DFT results

| Compound | Symmetry | System | Functional | Strain-induced change in total energy [meV per atom] | Mean in-plane stress (negative in compression) [GPa] |
|---|---|---|---|---|---|
| Cr3V2 | I4/mmm, tetragonal | (110) in-plane biaxial strain of +1% | MACE-MPA-0 (machine-learned potential) | 2.665 | 3.409 |
| ZrY2P3 | I4/mmm, tetragonal | (001) in-plane biaxial strain of -0.5% | PET-OMat-S (machine-learned potential) | 0.851 | -1.305 |
| monoclinic copper germanium sulfide | - | +1.5% biaxial strain parallel to (001), zero out-of-plane strain | PET-OMat-S (machine-learned potential) | 4.495 | 2.472 |
| MgZn2O3 | I-4m2 | +2% biaxial strain in the (001) plane, other dimensions held | MS1 | 8.592 | 5.521 |